Within DFT (r2SCAN), 99Ru Mössbauer spectroscopy of GeRuSc₂Si in C2/m, monoclinic is found to have a Ru IS vs. Ru metal of -0.23 mm/s, a Ru quadrupole interaction eQV_zz of 0.29 mm/s, a main component Vzz of the EFG tensor at Ru of 3.75 ×10²¹ V/m² and a η of the EFG at Ru of 0.42. 99Ru Mössbauer spectroscopy of La₂Ru in Pnma, orthorhombic was studied in DFT (r2SCAN), where its Ru IS vs. Ru metal equals 0.28 mm/s, its Ru quadrupole interaction eQV_zz equals -0.20 mm/s, its main component Vzz of the EFG tensor at Ru equals -2.52 ×10²¹ V/m² and its η of the EFG at Ru equals 0.07. Within DFT (r2SCAN), the 99Ru Mössbauer spectrum of TlRu(SO4)2 in R-3 is found to have a Ru IS vs. Ru metal of -0.73 mm/s, a Ru quadrupole interaction eQV_zz of 1.39 mm/s, a main component Vzz of the EFG tensor at Ru of 17.9 ×10²¹ V/m² and a η of the EFG at Ru of 0.00. Within DFT (r2SCAN), 99Ru Mössbauer spectroscopy of RuTa₂V in P4/mmm, tetragonal is found to have a Ru IS vs. Ru metal of 0.01 mm/s, a Ru quadrupole interaction eQV_zz of -0.37 mm/s, a main component Vzz of the EFG tensor at Ru of -4.78 ×10²¹ V/m² and a η of the EFG at Ru of 0.00. 99Ru Mössbauer spectroscopy of CuNbPtRu in Pmmm, orthorhombic was studied in DFT (r2SCAN), where its Ru IS vs. Ru metal equals -0.22 mm/s, its Ru quadrupole interaction eQV_zz equals -0.51 mm/s, its main component Vzz of the EFG tensor at Ru equals -6.64 ×10²¹ V/m² and its η of the EFG at Ru equals 0.75. 99Ru Mössbauer spectroscopy of Ga₄Ir₂RuSr in R3̄m, rhombohedral was studied in DFT (r2SCAN), where its Ru IS vs. Ru metal equals -0.71 mm/s, its Ru quadrupole interaction eQV_zz equals -0.23 mm/s, its main component Vzz of the EFG tensor at Ru equals -2.92 ×10²¹ V/m² and its η of the EFG at Ru equals 0.00. Within DFT (r2SCAN), the 99Ru Mössbauer spectrum of MnRuAl12 in Amm2 is found to have a Ru IS vs. Ru metal of -0.26 mm/s, a Ru quadrupole interaction eQV_zz of 0.17 mm/s, a main component Vzz of the EFG tensor at Ru of 2.14 ×10²¹ V/m² and a η of the EFG at Ru of 0.06. 99Ru Mössbauer spectroscopy of Ca₄RuSn in C2/c, monoclinic was studied in DFT (r2SCAN), where its Ru IS vs. Ru metal equals 0.03 mm/s, its Ru quadrupole interaction eQV_zz equals -0.08 mm/s, its main component Vzz of the EFG tensor at Ru equals -1.08 ×10²¹ V/m² and its η of the EFG at Ru equals 0.71. Within DFT (r2SCAN), 99Ru Mössbauer spectroscopy of Ga₂PtRu in P4/mmm, tetragonal is found to have a Ru IS vs. Ru metal of -0.73 mm/s, a Ru quadrupole interaction eQV_zz of 0.25 mm/s, a main component Vzz of the EFG tensor at Ru of 3.28 ×10²¹ V/m² and a η of the EFG at Ru of 0.00. Within DFT (r2SCAN), the 99Ru Mössbauer spectrum of MgRu2Si in Fm-3m is found to have a Ru IS vs. Ru metal of -0.47 mm/s and a Ru quadrupole interaction eQV_zz of 0.00 mm/s. Within DFT (r2SCAN), 99Ru Mössbauer spectroscopy of Mn₂O₉RuSr₃ in P3̄m1, trigonal is found to have a Ru IS vs. Ru metal of 0.01 mm/s, a Ru quadrupole interaction eQV_zz of 0.00 mm/s, a main component Vzz of the EFG tensor at Ru of -0.022 ×10²¹ V/m² and a η of the EFG at Ru of 0.00. 99Ru Mössbauer spectroscopy of RuSSe in Fdd2, orthorhombic was studied in DFT (r2SCAN), where its Ru IS vs. Ru metal equals -0.48 mm/s, its Ru quadrupole interaction eQV_zz equals -0.40 mm/s, its main component Vzz of the EFG tensor at Ru equals -5.18 ×10²¹ V/m² and its η of the EFG at Ru equals 0.91. 99Ru Mössbauer spectroscopy of Ru₂ScV in Fm3̄m, cubic was studied in DFT (r2SCAN), where its Ru IS vs. Ru metal equals -0.02 mm/s and its Ru quadrupole interaction eQV_zz equals 0.00 mm/s. Within DFT (r2SCAN), the 99Ru Mössbauer spectrum of BaRuTeO6 in P312 is found to have a Ru IS vs. Ru metal of -0.25 mm/s, a Ru quadrupole interaction eQV_zz of -1.43 mm/s, a main component Vzz of the EFG tensor at Ru of -18.5 ×10²¹ V/m² and a η of the EFG at Ru of 0.00. The 99Ru Mössbauer spectrum of NiRuGaAl in Pmmm was studied in DFT (r2SCAN), where its Ru IS vs. Ru metal equals -0.51 mm/s, its Ru quadrupole interaction eQV_zz equals 0.11 mm/s, its main component Vzz of the EFG tensor at Ru equals 1.44 ×10²¹ V/m² and its η of the EFG at Ru equals 0.38. Within DFT (r2SCAN), the 99Ru Mössbauer spectrum of Y2Ru2Ga2C in C2/m is found to have a Ru IS vs. Ru metal of -0.13 mm/s, a Ru quadrupole interaction eQV_zz of -0.05 mm/s, a main component Vzz of the EFG tensor at Ru of -0.65 ×10²¹ V/m² and a η of the EFG at Ru of 0.53.